Simulation summary

We ran r2SCAN+rVV10 on NbAcO4 (space group I4_1/a) and found that its net spin moment is 0.0 μ_B/atom.
When ErNi4P2 (space group P42/mnm) is calculated with r²SCAN (remark: 4f moments left out), the net spin moment is 0.0 μ_B/atom.
When Ni5Co (space group P-6m2) is calculated with r²SCAN, the net spin moment is 0.9 μ_B/atom.
When TiTaP3O12 (space group R3c) is calculated with r2SCANh, the net spin moment is 0.0 μ_B/atom.
We ran HSEsol on Ga16In8AsN23 (space group Pm) and found that its net spin moment is 0.0 μ_B/atom.
When ScKTe2 (space group R-3m) is calculated with r2SCAN+rVV10, the net spin moment is 0.0 μ_B/atom.
When WSnLiCs4O3F9 (space group R3m) is calculated with r²SCAN, the net spin moment is 0.0 μ_B/atom.
We ran r²SCAN on Mn15KS15Cl (space group Cm) and found that its net spin moment is 0.2 μ_B/atom.
We ran r2SCAN+rVV10 on PdNiSb2 (space group P-3m1) and found that its net spin moment is 0.0 μ_B/atom.
We ran r2SCAN+rVV10 on VCu3Te4 (space group P-42m) and found that its net spin moment is 0.0 μ_B/atom.
When Ag20Bi3PdF32 (space group I-42m) is calculated with r²SCAN (remark: the magnetic order is undecided), the net spin moment is 0.1 μ_B/atom.
When CaN4 (space group I4_1/amd) is calculated with GGA-PBEsol, the net spin moment is 0.0 μ_B/atom.